Calculated properties

We ran LDA on Co4NiSi10 (space group Immm, No. 71) and found that its volume is 12.3 Å³/atom.